DFT results

With HISS, we obtain for a vacancy on the Ga site near the interface of Al2O3 and GaN (0001) (3.4 Å into the GaN from interface 1, the Ga face, (0001), of GaN against Al2O3) (remark: one site in one model; a metastable level in HSE06; the same calculation in HSE06 missed its lab check) a Fermi level position above the GaN VBM where the stable charge state changes between 0 and -1 of 2.03 eV, a Fermi level position above the GaN VBM where the stable charge state changes between -1 and -2 of 2.28 eV and a Fermi level position above the GaN VBM where the stable charge state changes between -2 and -3 of 2.06 eV. With HSE06 hybrid DFT, we obtain for a near-interface Ga dangling bond (three N neighbours) with an extra Cl, SiO2 on GaN(1-100) (0.6 Å into the GaN from interface 1) (remark: one site in one model; a lower structure may be missing; the passivant also bonds to other atoms; its depth differs with its charge; this method missed its lab check) a Fermi level position above the GaN VBM where the stable charge state changes between +2 and 0 of 0.23 eV.